| Formula | System | Functional | Remark | log₁₀ of the rate coefficient in cm³ molecule⁻¹ s⁻¹ at 100 °C in the high-pressure limit | log₁₀ of the rate coefficient in cm³ molecule⁻¹ s⁻¹ at 200 °C in the high-pressure limit | log₁₀ of the rate coefficient in cm³ molecule⁻¹ s⁻¹ at 300 °C in the high-pressure limit | log₁₀ of the rate coefficient in cm³ molecule⁻¹ s⁻¹ at 400 °C in the high-pressure limit |
|---|---|---|---|---|---|---|---|
| exchange reaction MoF5(g) + SiH2Cl2(g) → MoClF4(g) + SiH2ClF(g) | - | transition-state theory with Eckart tunneling on r2SCAN-D4//ωB97X-D3(BJ) | not checked against measurements | -16.9 | -16.5 | -16.3 | -16.0 |
| gas-phase reaction Hf(CH3O)(MeCp)2(CH3) + cyclo[NHSiH2NHSiH2] → Hf(NHSiH2NHSiH2OCH3)(MeCp)2(CH3) | second reactant: a molecular model of a silazane ring of two Si; surface modeled: silicon nitride | transition-state theory with Eckart tunneling on r2SCAN-D4//ωB97X-D3(BJ) | not checked against measurements; a structure keeps a stray imaginary mode; overstated, as the saddle lies below the reactants | -16.4 | -16.5 | -16.5 | -16.5 |
| formation of SiCl3 and CHF3 from SiHCl3 and CF3 via gas-phase abstraction | - | transition-state theory with Eckart tunneling on ωB97M-V//ωB97X-D3(BJ) | - | -16.1 | -15.6 | -15.3 | -15.0 |
| reaction of SiH3Cl with SiH4 to form Si2H6 and HCl in the gas phase | - | transition-state theory with Eckart tunneling on PW6B95-D3(BJ)//ωB97X-D3(BJ) | not checked against measurements | -44.9 | -38.0 | -33.4 | -30.1 |
| the gas-phase reaction WF6 + SiH3NHSiH3 → W(N(SiH3)2)F5 + HF | second reactant: a molecular model of an imide bridge; surface modeled: silicon nitride | transition-state theory with Eckart tunneling on PBE0-D3(BJ)//ωB97X-D3(BJ) | not checked against measurements | -30.7 | -27.5 | -25.3 | -23.8 |
| reaction of ZnCl2 with Si2H6 to form Zn(SiH3)Cl and SiH3Cl in the gas phase | - | transition-state theory with Eckart tunneling on PBE0-D3(BJ)//ωB97X-D3(BJ) | not checked against measurements | -28.2 | -25.0 | -22.9 | -21.4 |
| exchange reaction AlCl3(g) + Si2H6(g) → AlHCl2(g) + SiH3SiH2Cl(g) | - | transition-state theory with Eckart tunneling on PW6B95-D3(BJ)//ωB97X-D3(BJ) | not checked against measurements | -21.9 | -20.3 | -19.2 | -18.4 |
| gas-phase conversion of TiI4 to Ti(HCOO)I3 via protonolysis by HCOOH with release of HI | - | transition-state theory with Eckart tunneling on PBE0-D3(BJ)//ωB97X-D3(BJ) | the same calculation in ωB97M-V missed its lab check on rates | -17.3 | -16.6 | -16.0 | -15.6 |
| reaction of InCl3 with SiHCl3 to form In(SiCl3)Cl2 and HCl in the gas phase | - | transition-state theory with Eckart tunneling on PBE0-D3(BJ)//ωB97X-D3(BJ) | not checked against measurements | -32.1 | -28.4 | -26.0 | -24.3 |
| SiCl(CH3)3 + SiH3N(CH3)2 → SiCl(CH3)2(N(CH3)2) + SiH3CH3 ligand-transfer reaction in the gas phase | - | transition-state theory with Eckart tunneling on r2SCAN-D4//ωB97X-D3(BJ) | not checked against measurements | -41.7 | -36.5 | -33.0 | -30.6 |
| gas-phase protolysis MoH2Cp2 + HCl → MoHCp2Cl + H2 | - | transition-state theory with Eckart tunneling on PBE0-D3(BJ)//ωB97X-D3(BJ) | the same calculation in ωB97M-V missed its lab check on rates | -27.7 | -24.5 | -22.4 | -20.9 |
| gas-phase protolysis MoOCl4 + (CH3)3CNH2 → MoO((CH3)3CNH)Cl3 + HCl | - | transition-state theory with Eckart tunneling on ωB97M-V//ωB97X-D3(BJ) | this method missed its lab check on rates | -19.0 | -18.2 | -17.7 | -17.3 |